With r²SCAN, we obtain for MnAu4 [No. 12] (remark: not the ground state) a density of states within about 0.4 eV of the Fermi energy of 0.324 states/eV per atom and a maximum atom-resolved spin moment of 4.112 μ_B. Measurements on MnAu4 (I4/m) find an ordered moment of 4.15 μB (for Mn). Calculations on C4H10Br2AuN10 [No. 2] with r²SCAN yield a density of states within about 0.4 eV of the Fermi energy of 0.104 states/eV per atom. With SCAN+rVV10, we obtain for C22H32Te4 [P-1] a reciprocal of the direction-averaged inverse hole effective mass of 1.139 m_0. Calculations on Ba3Mn2O3S4 [No. 173] (in the Ba3V2O3S4 lattice) with PBEsol+DMFT yield a largest persistent d-electron local moment in the paramagnet of 4.046 μ_B and a maximum short-time (τ = 0) d-shell moment of 4.173 μ_B. Calculations on Na2SrSe2 [No. 164] (+2% (11-20) biaxial strain, out-of-plane dimension fixed) with r2SCAN0 yield a calculated minimum direct band gap of 4.189 eV. Calculations on Ba2PtNiSe6 [No. 225] with PBEsol yield an atomic volume of 23.7 A^3/atom. Calculations on ScTi2VO6 [No. 146] with r²SCAN yield a magnetic moment of 0.40 μ_B/atom. With r2SCAN+rVV10, we obtain for SnReS4 [No. 10] a mass density of 5.909 g/cm3, a nearest-neighbor distance averaged over all atoms of 2.417 Å, an a of 5.550 Å, a unit-cell parameter b of 3.388 Å, a c lattice constant of 6.482 Å and a β (conventional cell) of 92.84 deg. With MS0, we obtain for NbW2MoTe8 [No. 156] a density of states within about 0.4 eV of the Fermi energy of 0.326 states/eV per atom. With WC, we obtain for Ag2C3S3 [No. 2] (remark: doubtful: it includes the strain energy of another functional's geometry) an E_f of 0.13 eV/atom. With HSEsol, we obtain for Ba3Sr3Ir3Al2Ga [No. 8] (-0.8% axial strain in the [010] direction) a calculated E_g of 0.00 eV. With PBEsol, we obtain for cadmium tellurate [No. 31] a mass density of 5.736 g/cm3, a nearest-neighbor distance averaged over all atoms of 1.904 Å, an a of 6.480 Å, a unit-cell parameter b of 5.222 Å, a c lattice constant of 5.202 Å and an avg. NN distance at the Te site (4 neighbors) of 1.843 Å. Calculations on MnP-type MoAs [Pnma] (+0.75% uniaxial strain along [010]) with r2SCAN+rVV10 yield a calculated E_g of 0.00 eV. Calculations on Mg2Pb3S3Se2 [Imm2] with r²SCAN yield an atomic volume of 24.4 A^3/atom. Calculations on Si2CN4 [No. 41] (+1% axial strain in the [010] direction) with r2SCAN+rVV10 yield a calculated E_g of 4.89 eV. With PBEsol, we obtain for NiRu6Al [No. 123] a C33 of 407.7 GPa, a C44 of 157.9 GPa, an isotropic Poisson ratio (VRH) of 0.311, a polycrystalline longitudinal elastic wave velocity v_l of 6.447 km s⁻¹, a polycrystalline transverse sound velocity of 3.379 km s⁻¹ and a Debye temperature (elastic) of 477.4 K. Calculations on CoPtPdNi5 [No. 123] (+0.5% axial strain in the [110] direction) with r²SCAN yield a magnetic moment of 0.76 μ_B/atom. With PBEsol, we obtain for Pt10AlGaAs2 [I4/mmm] (remark: without LO-TO splitting) a top zone-centre optical mode of 252 cm^-1. Calculations on RbCuSe [No. 194] with PET-MAD-S 1.6 (machine-learned potential) yield a bulk modulus K of 37 GPa. Calculations on manganese ditelluride [No. 227] with HSE06 yield a magnetic moment of 1.09 μ_B/atom. With AM05, we obtain for InAl2As3 [No. 9] an atomic volume of 24.6 A^3/atom. Calculations on Pb5S2Se2Te [No. 12] (-0.75% axial strain in the [010] direction) with HSE06 yield an atomic volume of 29.2 A^3/atom. Calculations on CoIr3Ge2 [No. 156] with PBEsol yield a mass density of 15.49 g/cm3, a nearest-neighbor distance averaged over all atoms of 2.459 Å, an a of 4.103 Å, a c lattice constant of 11.49 Å and an average Ir-site bond length (first coordination sphere) of 2.776 Å. Calculations on CoIrNi4Zn2C2 [No. 139] with PET-OMat-S (machine-learned potential) (remark: without LO-TO splitting) yield a top zone-centre optical mode of 844 cm^-1. Calculations on InGaB2As4 [No. 1] (-0.75% (001) biaxial strain) with SevenNet-0+D3(BJ) (machine-learned potential) yield an atomic volume of 18.2 A^3/atom. Calculations on Fe2PdB2 [No. 127] with PBEsol yield an atomic volume of 9.3 A^3/atom. With HSE06, we obtain for Rh8Ge [No. 139] (-1.5% (110) biaxial strain) a calculated E_g of 0.00 eV. Calculations on KNaAl2Ge2 [No. 99] (under 4 GPa pressure) with PBEsol yield a lowest optical phonon frequency at Γ (imaginary shown as negative) of 73.42 cm^-1. With PBEsol, we obtain for PbCd2ZnSe4 [No. 1] (Cm ordering, 46% unlike pairs) a calculated E_g of 0.15 eV. Calculations on Ti2WAl2 [No. 12] (under 10 GPa pressure) with LDA yield a density of states within about 0.2 eV of the Fermi energy of 0.678 states/eV per atom. With rSCAN, we obtain for Ca2BiTaO6 [No. 38] (remark: doubtful) a reciprocal of the direction-averaged inverse hole effective mass of 1.530 m_0. With r²SCAN, we obtain for TaNb5C6 [No. 155] (-1.5% (0001) biaxial strain) an out-of-plane strain normal to (0001) of 0.560 %.